When Bi substituting for Si (4-fold site) in SnSi3CGe3 (space group Amm2) (1 in 12) is calculated with GGA-PBEsol, the substitution energy is -0.2 eV.
We ran DFT-LDA on O substituting for S (next to 6 Sr) in Sr4PbS5 (strontium lead sulfide) (space group I4/mmm, no. 139) (1-in-25 replacement) (remark: doubtful: it includes the strain energy of another functional's geometry) and found that its substitution energy is -0.6 eV.
We ran r2SCAN+rVV10 on Ag substituting for Cu in intermetallic Pt4Cu2Al9 (space group P-1, no. 2) (1-in-4 replacement) and found that its substitution energy is 0.7 eV.
We ran GGA-PBEsol on In substituting for Sb (site 1 of 2) in Bi2Y6Sb3Te (space group P-1, no. 2) (1-in-9 replacement) and found that its substitution energy is 2.1 eV.
We ran PET-MAD-S 1.6 (machine-learned potential) on Pb substituting for Ga in intermetallic TiRhPdGa (space group I-4m2, no. 119) (1-in-8 replacement) and found that its substitution energy is 1.7 eV.
We ran PET-OMat-S+D3(BJ) (machine-learned potential) on Sb substituting for Cd (site 2 of 2) in Cd3HgTe4 (cadmium mercury telluride) (space group I-42m, no. 121) (1-in-15 replacement) and found that its substitution energy is 1.7 eV.
When Al substituting for B in a sheet of AgBSe2 (1-in-8 replacement) is calculated with HSE, the substitution energy is -1.8 eV.
When Sb substituting for Te in YAsTe (space group Pnma, no. 62) (1-in-8 replacement) is calculated with PET-OMAD-S+D3(BJ) (machine-learned potential), the substitution energy is 1.4 eV.